1. AlP (F-43m) at 6.25% Ge occupancy of the P site (1.5×10²¹ Ge atoms per cm³), periodically repeated neutral dopants, lattice constants fixed at the undoped r2SCAN values, no SOC: LAK on r2SCAN geometries (remark: not checked against measurements; its carriers are neither clearly free nor bound) shift of the lowest split CBM level upon doping 0.036 eV, spectral weight of the lowest level formed by splitting of the conduction band edge Ec 33 %, dopant-induced shift of the second-lowest CBM sublevel 0.091 eV, spectral weight of the second-lowest CBM-derived level 66 %
2. alpha-quartz SiO2 in P3221, Mg on Si's site next to N on O's site, in its lowest form at each charge: DD-r2SCAN (remark: the supercell may bias an open shell's anisotropy; not checked against measurements) strain derivative of the defect formation energy, dE_f/dε, for biaxial tension in the (001) plane, q = +2, EF at the VBM -45 meV/%, minimum ∂E_form/∂ε over orientations, uniaxial tension along [100] with lateral relaxation, charge state +2, Fermi level at Ev -38 meV/%, formation energy change per unit tensile strain under [100] uniaxial stress, highest value over orientations, q = +2, EF at the valence band maximum 6 meV/%
3. interstitial H in non-crystalline SnO2, Fermi level at the conduction band edge, relative to ½H2: HSE06 (relaxed in HSE06) (remark: a learned potential made the glass; not checked against measurements) standard deviation of the defect formation energy across sites (q = +1) 0.29 eV, SD over sites of the formation energy E_f in the -1 charge state (non-hydride configurations excluded at -1) 0.58 eV
4. platinum dialuminide in Fm-3m, Fe dopant on a Pt site (Fe_Pt): optB86b-vdW on r2SCAN geometries (remark: not checked against measurements) defect formation energy of dissolved Fe, chemical potentials fixed by bulk Fe and bulk Pt 2.54 eV